formula & case & theory & remark & defect level (+1/0) above EV of 4H-SiC [eV] & defect level (0/-1) above EV of 4H-SiC [eV] \\
\hline
Si dangling bond back-bonded to three C atoms near the SiO₂/4H-SiC(1-100) interface & site 0.4 Å into 4H-SiC from slab interface 2 & HSE06 hybrid DFT & one site in one model; a nearby site is lower; a lower state of another sort isn't counted; this method failed its lab check & 2.41 & 2.87 \\